Calculated properties

At the the study of doping limits (r2SCAN, against HSE06's band edges) level, Mg3Ga3N5 (space group R3m) shows an E_pin(p-type) − E_VBM of 1.50 eV, an n-type Fermi-level pinning position below the conduction band edge of 0.91 eV and a lower of the two doping limits, each measured into the gap from its band edge of 0.91 eV.
According to DFT-r2SCAN, a (110)-oriented surface of Sm4Re3Al5 (space group #20) has a γ_surf of 1.45 J/m2.
According to DFT-r2SCAN, the (310) surface of HfZr2P (space group P42/n) has a work function φ of 3.32 eV.
At the r2SCAN+rVV10 level, a (001)-oriented surface of BaYScSn2Se (space group #59) shows a work function φ of 1.53 eV.
At the DFT-r2SCAN level, RhMo2O6 (space group #136) shows a bulk modulus K of 269 GPa.
According to DFT-PBEsol, indium antimonate (space group #83) has a formation energy from the elements of -1.47 eV/atom.
According to r2SCAN+rVV10, CaBi2O4 (space group #139) has a shear modulus of elasticity of 31 GPa and an E-modulus of 79 GPa.
According to DFT-r2SCAN, K3Zn2(OH)2F5 (space group #5) has a magnetization M of 0.00 μB per atom.
According to DFT-HSE06, SmGaO3 (space group R-3c) (remark: 4f levels left out) has a calculated smallest direct gap of 5.87 eV and a calculated Eg^SOC of 5.83 eV.
As measured, GeS (orthorhombic) has a band gap of 1.6 eV (indirect). At the DFT-HSE06 level, GeS (space group P21/m) shows a calculated band gap of 0.79 eV.
At the DFT-PBEsol level, CsTa68S8 (space group #123) shows a magnetization M of 0.00 μB per atom.
According to DFT-r2SCAN, Cu7Se4 (space group #12) has a formation energy from the elements of -0.14 eV/atom.
At the PBE0 level, GdAl23Ge6O48 (space group #6) shows a calculated band gap of 6.37 eV.
At the the study of doping limits (r2SCAN, against HSE06's band edges) level, strontium cyanate (space group #161) shows an n-type Fermi-level pinning position below the conduction band edge of 1.39 eV.
At the r2SCAN+rVV10 level, ScSbO3 (space group #148) shows a magnetization M of 0.00 μB per atom.
According to SCAN, TiTaO4 (space group #4) has a volume per atom of 10.3 A^3/atom.